With TM, we obtain for Mg2Os2P (magnesium osmium phosphide) (P4/mbm, #127) a density of states within about 0.2 eV of the Fermi level of 0.260 states/eV per atom.

With HISS, we obtain for CuInO2 (copper indium oxide) (R-3m, #166) (on the lattice of CuTlO2) a lowest optical phonon at the zone centre (negative if imaginary) of 125.0 cm⁻¹.

With DFT-LDA, we obtain for intermetallic Ag2GaAl2 (P-3m1, #164) a density of states within about 0.2 eV of the Fermi level of 0.343 states/eV per atom.

Calculations on LaCuTe2 (lanthanum copper telluride) (Pmma, #51) with DFT (r2SCAN) yield a formation energy of -1.0 eV/atom.

Calculations on zinc-blende TeZn (+1.5% biaxial strain in the (111) plane) with DFT-LDA yield an energy relative to the unstrained cell of 4.185 meV/atom and a mean in-plane stress, positive in tension of 1.660 GPa.

Calculations on K3NbSeTe3 (R3m) with hybrid DFT (HSE06) yield a calculated band gap of 1.7 eV.

With DFT (r2SCAN), we obtain for Ba2CaB2O6 (R-3m) a hole mass (harmonic mean over directions) of 1.603 m_e.

Calculations on TlPbBr3 (thallium lead bromide) (R3c, #161) with HSEsol yield a calculated band gap of 3.1 eV.